Computed values

Co3Ni2Si10 in #166, gold at the nickel position, 25% Au-doped by r2SCAN+rVV10 -> density of states within about 0.4 eV of the Fermi energy 0.234 states/eV per atom
CaMgH4 in P21/m, (100) surface, 17.3 Å film by HSE06+D3(BJ) -> conduction band minimum below the vacuum level 2.9 eV